Calculated properties

amorphous InGaZnO4 of low density (5.53 g/cm³), O atom (bonded to 1 In, 1 Ga and 1 Zn; 3.86 Å from the defect) at an O vacancy (charge 0; the missing O was bonded to 1 In and 2 Ga; nearest metals Ga at 1.5 Å, In at 1.7 Å, Ga at 2.5 Å, Zn at 3.3 Å and In at 3.4 Å)
functional: DFT (r2SCAN)
remark: not checked against measurements; a learned potential made the glass; with the core hole its sign may differ
ΔEB(O 1s, initial state) with respect to the pristine-film O average: -0.45 eV
initial-state contribution to the O 1s binding energy shift, referenced to the same atom with no defect present: -0.36 eV